First-principles data

Li2NbBiO6 in R3, (0001) biaxial strain, ε = -2% by PBEsol -> strain energy 7.823 meV/atom, half-trace of the in-plane stress tensor (compression negative) -4.997 GPa
Sn2N2S in P63/mmc by PET-OMAD-S (machine-learned potential) (remark: without LO-TO splitting) -> highest Γ-point phonon frequency 568 cm⁻¹
ScYTi2O6 in R32, at 4.5 GPa by LDA -> magnetic moment 0.12 μ_B/atom
Nb2Mo2S3Se5 in P3m1 by PBE+D3(BJ) (remark: doubtful) -> N(E) within ~0.4 eV of E_F 0.376 states/eV per atom
GeSb7 in R3m by PBE -> minimum optical phonon frequency ω_min at the Γ point (imaginary modes negative) 43.67 cm⁻¹
Mn2AuZn in P4/mmm by PET-OMat-S (machine-learned potential) -> heat of formation 0.01 eV/atom
VMnFe4 in P-6m2 by PBEsol (remark: doubtful) -> V/N 11.4 Å³/atom
PbSnSTe in P4/mmm by PET-OMat-S (machine-learned potential) -> C44 11.21 GPa, Voigt-Reuss-Hill Poisson ratio ν_VRH 0.295, polycrystalline P-wave velocity 3.363 km s⁻¹, polycrystalline transverse sound velocity 1.814 km s⁻¹, Debye characteristic temperature from elastic data 193.3 K
AuCuPb4Sn4 in C2 by PBEsol -> heat of formation -0.03 eV/atom
PbHgSeTe in R3m by PBEsol -> N(E) within ~0.2 eV of E_F 0.292 states/eV per atom, mean Fermi velocity ⟨v_F⟩ 5.903 10⁵ m/s
NaMgSb in P4/nmm, (001) biaxial strain, ε = -1.2% by MS2 -> strain energy 2.326 meV/atom, half-trace of the in-plane stress tensor (compression negative) -0.869 GPa
Ga2AlN3 in C2/c by PBEsol (remark: doubtful) -> electron effective mass 0.28 mₑ